DFT results

transition-state theory on HSE06-D3(BJ)//r²SCAN+rVV10 predicts that the reaction Ru(tmm)(CO)3 → Ru(tmm)(CO)2* + CO (Ru(tmm)(CO)3 = tricarbonyl(trimethylenemethane)ruthenium) at a full inhibitor layer of HCOOH (bound by HCOOH + OH* → CHO2* + H2O; 4.1 per nm²) on a-SiO2 with an OH site density of 4.1 sites/nm² (at a gas pressure of 10 Pa, in a 1.45 nm² simulation cell) (remark: not checked against measurements; an unconfirmed saddle; one patch of a glass that a learned potential made; the separated products may be too high; the slab has a lower form; with estimated vibrations) has a log10 of the net rate per site in s⁻¹, ignoring competing reactions (150 °C) of -17.2, a log10 of the net rate per site in s⁻¹, ignoring competing reactions (250 °C) of -14.3 and a log10 of the net rate per site in s⁻¹, ignoring competing reactions (350 °C) of -12.2.